| compound | symmetry | system | method | remark | result |
|---|---|---|---|---|---|
| orthorhombic Ti5C4O | #71 | (001) surface, 15.2 Å film | MACE-MPA-0 (machine-learned potential) | - | specific surface energy 3.36 J/m² |
| tetragonal MgTi2Nb | #123 | (110) surface, 11.7 Å film | DFT (PBEsol) | - | specific surface energy 1.82 J/m² |
| Pb5Se4Te | I4/mmm | (110) surface, 12.4 Å film | DFT (PBEsol) | - | conduction band minimum below the vacuum level 3.67 eV |
| rhombohedral Co2AgCu | #160 | - | DFT (PBEsol) | - | K0 175 GPa |
| tetragonal Ag14InSn | #123 | neutral Ar in an interstitial position, 32-atom cell | MS-B86bl | - | DOS near EF (about ±0.4 eV) 0.274 states/eV per atom |
| trigonal MgHgZn4S6 | #156 | neutral antisite Hg on the Zn sublattice (site 1 of 4), 36-atom cell, from the pure elements | PET-MAD-S 1.6 (machine-learned potential) | - | formation energy 1.62 eV |
| Mg8Au2Cu4AlGa | P2/m | - | DFT (PBEsol) | doubtful: the k-mesh, or the interpolation on it, may be too coarse | cell parameter a 7.900 angstrom; b 4.500 angstrom; lattice parameter c 7.911 angstrom; lattice parameter β (conventional cell) 110.4 ° |
| monoclinic Y4SbBi3 | #13 | - | DFT (r2SCAN) | doubtful | DOS near EF (about ±0.4 eV) 0.115 states/eV per atom |
| monoclinic Au3Ag2In | #10 | (001) surface, 12.8 Å film | DFT (PBEsol) | doubtful: the k-mesh, or the interpolation on it, may be too coarse | workfunction 4.55 eV |
| monoclinic Sr2Zr3O8 | #12 | - | r²SCAN+D3(BJ) | - | heat of formation -3.60 eV per atom |
| hexagonal calcium nitride chloride (Ca2NCl) | #194 | neutral N vacancy, 32-atom cell | DFT (r2SCAN) | - | calculated largest energy gap near the Fermi level 1.371 eV; calculated energy separation between the highest filled and lowest empty states 0.000 eV |
| tetragonal Mg3La4Ag | #123 | neutral antisite La on the Mg sublattice (14-fold site), 32-atom cell, from the pure elements | MACE-MPA-0 (machine-learned potential) | - | formation energy 0.57 eV |